DFT results

diamond cubic Si [Fd-3m], Zn on Si's site next to interstitial Fe, charge 0, spin 2, about Cs symmetry, nucleus: Si with 4 Si at 2.34 to 2.36 Å, 4.81 Å from the atom with the most spin, mean of 2 alike | r²SCAN on HSE06 geometries | spin-up minus spin-down electron count in the atom's Voronoi cell 0.041 electrons
β-Si3N4 [P63/m], P on N's site, charge -1, spin 1/2, on the N site with 3 Si at a mean 1.74 Å, about C1 symmetry, nucleus: Si with 4 N at 1.72 to 1.80 Å and 1 Si at 2.45 Å, 2.45 Å from the atom with the most spin | r²SCAN on HSE06 geometries (remark: this charge is never the stable one) | spin-up minus spin-down electron count in the atom's Voronoi cell 0.179 electrons
bixbyite diindium trioxide, indium-site vacancy (VIn), charge +2, spin 3/2, on the In site with 6 O at a mean 2.19 Å, about C2 symmetry, nucleus: In with 6 O at 2.15 to 2.24 Å, 4.79 Å from the atom with the most spin | r²SCAN on HSE06 geometries (remark: a lower, rearranged state exists; the state is in doubt; the ground state is unsure) | spin-up minus spin-down electron count in the atom's Voronoi cell 0.000 electrons
4H-SiC [P63mc], interstitial Ti, 4H polytype, charge +3, spin 1/2, about Cs symmetry, nucleus: Ti with 6 C at 1.96 to 2.42 Å and 6 Si at 2.23 to 2.54 Å, part of the defect and with the most spin | PBEsol on HSE06 geometries (remark: a mean over unlike nuclei or directions) | spin-up minus spin-down electron count in the atom's Voronoi cell 0.528 electrons
orthorhombic hafnium(IV) oxide [Pca2₁], oxygen-site vacancy (VO), charge -1, spin 1/2, on the O site with 4 Hf at a mean 2.18 Å, about C1 symmetry, nucleus: Hf with 6 O at 2.05 to 2.23 Å, 3.22 Å from the atom with the most spin | PBEsol on HSE06 geometries (remark: the electron may be partly the host's own) | spin-up minus spin-down electron count in the atom's Voronoi cell 0.134 electrons
low quartz (silicon(IV) oxide), carbon–phosphorus defect pair (CO–PSi), charge +1, spin 1, about C1 symmetry, nucleus: C with 1 P at 1.71 Å and 1 Si at 1.82 Å, part of the defect and with the most spin | r²SCAN on HSE06 geometries | spin-up minus spin-down electron count in the atom's Voronoi cell 1.665 electrons
monoclinic ordered Hf₀.₅Zr₀.₅O₂ [Pc], fluorine replacing oxygen (FO), polar orthorhombic phase, Hf and Zr in alternate (001) planes, charge 0, spin 1/2, on the O site with 1 Hf and 2 Zr at a mean 2.11 Å, about C1 symmetry, nucleus: F with 2 Zr at 2.20 to 2.30 Å, 1 Hf at 2.23 Å and 1 O at 2.47 Å, part of the defect, 2.2 Å from the atom with the most spin | PBEsol on HSE06 geometries | spin-up minus spin-down electron count in the atom's Voronoi cell 0.014 electrons
hexagonal lanthanum sesquioxide [P3̄m1], lanthanum-site vacancy (VLa), charge 0, spin 1/2, about C1 symmetry, nucleus: La with 7 O at 2.28 to 2.79 Å, 2.63 Å from the atom with the most spin | r²SCAN on HSE06 geometries (remark: a lower, rearranged state exists; the state is in doubt) | spin-up minus spin-down electron count in the atom's Voronoi cell -0.006 electrons
θ-aluminum(III) oxide, aluminum-site vacancy (VAl), charge -1, spin 1, on the Al site with 4 O at a mean 1.77 Å, about C2h symmetry, nucleus: Al with 4 O at 1.73 to 1.80 Å, 3.2 Å from the atom with the most spin, mean of 2 alike | DD-PBE0 on HSE06 geometries | spin-up minus spin-down electron count in the atom's Voronoi cell -0.001 electrons
HfSiO4 [I41/amd], N on O's site, charge +2, spin 1/2, about C1 symmetry, nucleus: Hf with 8 O at 2.03 to 2.49 Å, 3.4 Å from the atom with the most spin | PBEsol on HSE06 geometries (remark: a lower, rearranged state exists) | spin-up minus spin-down electron count in the atom's Voronoi cell 0.005 electrons